DFT results

With harmonic transition-state theory on rev-vdW-DF2, we obtain for the reaction MoCp2Cl2* → MoCpCl2* + (Cp)* on Mo(110) precovered with 9.1 CO per nm² (periodic surface cell of 1.75 square nanometres) (remark: this method missed its lab check on clean surfaces' barriers; an adsorbed state may be short-lived; the barrier may be far too high, as the path may not begin at the reactant's lowest pose; no saddle, and the path may rise further; may be too fast, as any rise to the separated fragments isn't counted) a log10 kf(200 °C) in s⁻¹ of 2.4, a log10 kf(300 °C) in s⁻¹ of 4.5 and a log10 kf(400 °C) in s⁻¹ of 6.0.

Calculations on the reaction AlH(CH3)* → Al(CH3)* + H* on Al-terminated D023-ZrAl3(110) with harmonic transition-state theory on RPBE//rev-vdW-DF2 yield a log10 kf(200 °C) in s⁻¹ of 11.4, a log10 kf(300 °C) in s⁻¹ of 11.9, a log10 kf(400 °C) in s⁻¹ of 12.2 and a log10 of the reverse rate coefficient in s⁻¹ per surface site at 300 °C, for unit coverages of the reacting species of 11.8.

With harmonic transition-state theory on r²SCAN+rVV10//rev-vdW-DF2, we obtain for the surface reaction CH₂C(CH)O_ads → CHC(CH)O_ads + H_ads on RuAl(110), Al/Ru termination (remark: the same calculation in rev-vdW-DF2 missed its lab check on barriers; the slab's lower magnetic state isn't used) a log10 kf(200 °C) in s⁻¹ of 3.8, a log10 kf(300 °C) in s⁻¹ of 5.4, a log10 kf(400 °C) in s⁻¹ of 6.5 and a log10 of the reverse rate coefficient in s⁻¹ per surface site at 300 °C, for unit coverages of the reacting species of 5.5.

Calculations on the reaction CH3CHC* → CH2CHC* + H* on Mo/Si-terminated tetragonal MoSi2(110) with harmonic transition-state theory on r²SCAN+rVV10//rev-vdW-DF2 (remark: the same calculation in rev-vdW-DF2 missed its lab check on barriers) yield a log10 kf(200 °C) in s⁻¹ of 6.4, a log10 kf(300 °C) in s⁻¹ of 7.4, a log10 kf(400 °C) in s⁻¹ of 8.2 and a log10 of the reverse rate coefficient in s⁻¹ per surface site at 300 °C, for unit coverages of the reacting species of 7.9.